Calculated properties

We ran TPSS on YAl2 (P6/mmm) (+1% biaxial strain in the (0001) plane) (remark: doubtful) and found that its energy relative to the unstrained cell is 1.973 meV/atom.
We ran DFT (r2SCAN) on K3GeSe3 (C2/m) (under biaxial strain of -2.4% in the (010) plane) and found that its energy relative to the unstrained cell is 5.410 meV/atom and its mean in-plane stress, positive in tension is -1.188 GPa.
We ran DFT (r2SCAN) on magnesium tantalate (P42/mnm) (+3% equibiaxial strain in (001), other strain components zero) and found that its energy relative to the unstrained cell is 25.47 meV/atom and its mean in-plane stress, positive in tension is 11.10 GPa.
When Mg2La2Pd (I4/mmm) (-1.5% biaxial strain in the (001) plane) is calculated with HSEsol (remark: doubtful), the energy relative to the unstrained cell is 2.198 meV/atom.
We ran PET-MAD-S 1.6 (machine-learned potential) on ordered In0.5Al0.5N (P3m1) (+1% equibiaxial strain in (11-20), other strain components zero) and found that its energy relative to the unstrained cell is 3.318 meV/atom and its mean in-plane stress, positive in tension is 4.009 GPa.
We ran MACE-MPA-0 (machine-learned potential) on NaCuC2 (P4/mmm) (uniaxially strained by +0.5% along [100]) and found that its energy relative to the unstrained cell is 0.056 meV/atom and its uniaxial stress, positive in tension is 0.203 GPa.
When Al4NAs3 (Amm2) (under biaxial strain of +1% in the (001) plane) is calculated with GFN1-xTB (tight binding) (remark: doubtful: it relaxed to a cell whose proportions differ from the given one's by over 8%), the energy relative to the unstrained cell is 0.951 meV/atom and the mean in-plane stress, positive in tension is 0.830 GPa.
We ran PET-OMat-S (machine-learned potential) on Ba4Pd4Te3Se (Imm2) (under biaxial strain of +3% in the (010) plane) and found that its energy relative to the unstrained cell is 18.68 meV/atom and its mean in-plane stress, positive in tension is 3.271 GPa.
When GeSb4Se7 (P-3m1) ([1-100]–[0001] shear strain: +3%) is calculated with r2SCAN+rVV10, the energy relative to the unstrained cell is 1.821 meV/atom and the shear stress is 0.769 GPa.
When CsClF6 (R-3) (under biaxial strain of +0.8% in the (0001) plane) is calculated with optB88-vdW, the energy relative to the unstrained cell is -0.105 meV/atom and the mean in-plane stress, positive in tension is 0.376 GPa.
When antimonselite (antimony selenide) (under biaxial strain of -3% in the (010) plane) is calculated with rVV10 (remark: doubtful), the energy relative to the unstrained cell is 8.155 meV/atom.
We ran DFT-PBEsol on In6PSb5 (C222) ([100]–[010] shear strain: +6.75%) and found that its energy relative to the unstrained cell is 13.24 meV/atom and its shear stress is 1.937 GPa.
We ran DFT-PBEsol on PbCdSe2 (R-3m) (+2% strain along the [0001] axis, no transverse cell relaxation) and found that its energy relative to the unstrained cell is 2.435 meV/atom and its uniaxial stress, positive in tension is 1.692 GPa.
When Al2BAs3 (P3m1) (uniaxially strained by -0.5% along [0001]) is calculated with MS2, the energy relative to the unstrained cell is 0.253 meV/atom and the uniaxial stress, positive in tension is -0.945 GPa.
We ran DFT (r2SCAN) on Li2InAlSeS3 (P1) (under biaxial strain of +0.8% in the (001) plane) and found that its energy relative to the unstrained cell is 0.355 meV/atom and its mean in-plane stress, positive in tension is 0.318 GPa.
We ran r2SCAN+rVV10 on RbK2ReO4 (I-4) (+1.6% equibiaxial strain in (001), other strain components zero) and found that its energy relative to the unstrained cell is 3.450 meV/atom and its mean in-plane stress, positive in tension is 1.775 GPa.
We ran PET-OMat-S (machine-learned potential) on GdAsO4 (I41/amd) (+3.38% shear strain between [110] and [001]) and found that its energy relative to the unstrained cell is 2.597 meV/atom and its shear stress is 1.749 GPa.
We ran GFN1-xTB (tight binding) on Al3PAs2 (I-4m2) (under biaxial strain of +1% in the (001) plane) and found that its energy relative to the unstrained cell is 1.133 meV/atom and its mean in-plane stress, positive in tension is 0.830 GPa.
We ran PET-OMat-S (machine-learned potential) on Ti4TaCo3 (P4/mmm) (uniaxially strained by +1.6% along [110]) and found that its energy relative to the unstrained cell is 1.398 meV/atom and its uniaxial stress, positive in tension is 1.967 GPa.
When Al4SiC4 (P63mc) (-1.5% biaxial strain in the (0001) plane) is calculated with PET-OMAD-S (machine-learned potential), the energy relative to the unstrained cell is 7.393 meV/atom and the mean in-plane stress, positive in tension is -7.269 GPa.
When SrThBr6 (R-3) (under biaxial strain of -1% in the (0001) plane) is calculated with DFT-PBEsol, the energy relative to the unstrained cell is 0.366 meV/atom and the mean in-plane stress, positive in tension is -0.166 GPa.
When nitrogen (P63/mmc) (uniaxially strained by +3% along [11-20]) is calculated with r2SCAN+D3(BJ), the energy relative to the unstrained cell is -0.334 meV/atom and the uniaxial stress, positive in tension is 0.132 GPa.
We ran DFT (LDA) on ordered Mg0.5Zn0.5O (R3m) (under biaxial strain of +3.6% in the (10-10) plane) and found that its energy relative to the unstrained cell is 16.70 meV/atom and its mean in-plane stress, positive in tension is 6.379 GPa.
When Sc2InAlN4 (Pm) (uniaxially strained by -2% along [010]) is calculated with MACE-MPA-0 (machine-learned potential), the energy relative to the unstrained cell is 2.480 meV/atom and the uniaxial stress, positive in tension is -2.980 GPa.
We ran PET-MAD-S 1.6 (machine-learned potential) on ZrAuZn4 (P6/mmm) (under biaxial strain of +0.8% in the (11-20) plane) and found that its energy relative to the unstrained cell is 1.091 meV/atom and its mean in-plane stress, positive in tension is 1.393 GPa.
When CsAcF4 (P4/mmm) (+3% strain along the [001] axis, no transverse cell relaxation) is calculated with DFT-PBEsol, the energy relative to the unstrained cell is 3.463 meV/atom and the uniaxial stress, positive in tension is 2.196 GPa.
We ran DFT (r2SCAN) on ordered GaP0.5Sb0.5 (R3m) (under biaxial strain of +1.2% in the (0001) plane) and found that its energy relative to the unstrained cell is 3.137 meV/atom and its mean in-plane stress, positive in tension is 1.687 GPa.
We ran DFT (LDA) on KSr2O6I (R-3) (under biaxial strain of +0.75% in the (11-20) plane) (remark: doubtful: the cells may differ in a second way, such as a distortion that only some of them made, so their differences needn't come from the stated change) and found that its energy relative to the unstrained cell is -2.099 meV/atom and its mean in-plane stress, positive in tension is 0.077 GPa.
We ran DFT-PBEsol on In4As2NP (Cm) (uniaxially strained by +1% along [001]) and found that its energy relative to the unstrained cell is 0.519 meV/atom and its uniaxial stress, positive in tension is 0.709 GPa.
When GeAsSe (Pnna) (under biaxial strain of -1.5% in the (001) plane) is calculated with PET-MAD-S 1.6+D3(BJ) (machine-learned potential), the energy relative to the unstrained cell is 3.363 meV/atom and the mean in-plane stress, positive in tension is -1.420 GPa.
When Na3MoO3F3 (R3) (-3% biaxial strain in the (0001) plane) is calculated with DFT (r2SCAN), the energy relative to the unstrained cell is 8.031 meV/atom and the mean in-plane stress, positive in tension is -3.342 GPa.
We ran GFN1-xTB (tight binding) on r-BN (R3m) (-1% biaxial strain in the (0001) plane) and found that its energy relative to the unstrained cell is 6.415 meV/atom and its mean in-plane stress, positive in tension is -11.35 GPa.